AgAl3Au2La12Zn6 (C2)
functional: r²SCAN+SOC
remark: doubtful: it includes the strain energy of another functional's geometry
alloy formation enthalpy from the C2/m parent compounds La4AgZn2Al and La4AuZn2Al: -1.242 meV atom⁻¹